First-principles data

hexagonal YGaO$_{3}$ [P6$_{3}$cm] by DFT-PBEsol → enthalpy of formation -2.82 eV/atom
Co$_{2}$V$_{2}$O$_{7}$ (cobalt vanadium oxide) [C2/m] by hybrid DFT (HSE06) → enthalpy of formation -2.13 eV/atom
Au-Cu-In compound Au$_{2}$CuIn [I4/mmm] by PET-OMAD-S (machine-learned potential) → enthalpy of formation -0.08 eV/atom
Mg8SiGe3 [Pm-3m] by vdW-DF → enthalpy of formation -0.28 eV/atom
ordered Hf$_{0.75}$Ti$_{0.25}$Se$_{2}$ [P-3m1] by rev-vdW-DF2 → enthalpy of formation -1.29 eV/atom
TaNb5 [F-43m] by OFR2 → enthalpy of formation 0.14 eV/atom
Cu-Au-Sn compound Cu$_{4}$AuSn [C2] by DFT (r2SCAN) → enthalpy of formation 0.01 eV/atom
Hf3Ir5 [Pbam] by DFT-PBEsol → enthalpy of formation -0.83 eV/atom
beta-ThSi$_{2}$ by SevenNet-0 (machine-learned potential) → enthalpy of formation -0.63 eV/atom [experiment: formation enthalpy -174.1 kJ/mol (hexagonal, 298 K)]
Mo-Rh-Pt compound MoRh$_{4}$Pt$_{4}$ [I4/mmm] by DFT (LDA) (remark: doubtful: it includes the strain energy of another functional's geometry) → enthalpy of formation -0.19 eV/atom
NbW4S8Se2 [Cm], sheet, 1 layer by r²SCAN+rVV10 → enthalpy of formation -0.90 eV/atom
Ba-Au compound Ba$_{3}$Au [Cmcm] by hybrid DFT (HSE06) (remark: doubtful: it includes the strain energy of another functional's geometry) → enthalpy of formation -0.36 eV/atom
Sr$_{2}$LaAl$_{2}$Ge$_{4}$ (strontium lanthanum aluminum germanide) [C2/m] by DFT (LDA) (remark: doubtful: it includes the strain energy of another functional's geometry) → enthalpy of formation -0.58 eV/atom
CdZnHg2STe3 [Amm2] by hybrid DFT (HSE06) → enthalpy of formation -0.44 eV/atom
Hf$_{2}$TiSi$_{2}$ (hafnium titanium silicide) [P4/mbm] by DFT-PBEsol → enthalpy of formation -0.86 eV/atom
Ir-Rh-Pt-Al compound IrRhPt$_{4}$Al$_{8}$ [P2/m] by SG4 → enthalpy of formation -0.98 eV/atom